{"compound": "ErMg", "space_group": "Pm-3m", "method": "PBEsol, Reuss's bound at 300 K", "PBEsol Reuss bulk modulus KR at room temperature [GPa]": 43.4}
{"compound": "LaRh3Ga2", "space_group": "P6/mmm", "system": "wavelength: 633, thickness: 10", "method": "r2SCAN+rVV10, for the best-conducting or the mean polarisation", "lowest plasmon energy (best-conducting or mean polarization) [eV]": 7.51}
{"compound": "ZrSiS (zirconium silicon sulfide)", "space_group": "P4/nmm", "method": "r2SCAN+rVV10", "spectral bandwidth of optical hyperbolicity [eV]": 0.35, "chroma √(a*² + b*²)": 3, "L* value": 73, "color coordinate a*": -1, "b* value": 3, "plasma energy (minimum over polarisation directions) [eV]": 1.09}
{"compound": "PaRhP", "space_group": "P63/mmc", "method": "r²SCAN", "magnetic moment [μB per atom]": 0.00}
{"compound": "Ca(N3)2", "space_group": "Fddd", "method": "HSE06", "calculated lowest direct bandgap [eV]": 4.78, "mass density [g/cm^3]": 2.19, "decomposition energy ΔEd (compound minus competing phases) [meV atom⁻¹]": 131, "experimental value": "density = 2.2 g/cm³"}
{"compound": "LaNi", "space_group": "Cmcm", "method": "r²SCAN", "magnetic moment [μB per atom]": 0.00}
{"compound": "Th2SnPo", "space_group": "P6_3/mmc", "method": "r²SCAN", "mean atomic volume [Å^3/atom]": 34.3}
{"compound": "rhombohedral K2Sn2O3", "space_group": "R-3m", "method": "r²SCAN", "DOS effective mass of electrons mde [m_0]": 0.85, "electron effective mass in the lightest direction [m_0]": 0.43, "maximum directional electron effective mass [m_0]": 0.63, "energy separation to the next conduction band at the CBM [eV]": 0.00, "m*_DOS,h [m_0]": 0.25, "minimum eigenvalue of the hole effective-mass tensor [m_0]": 0.21}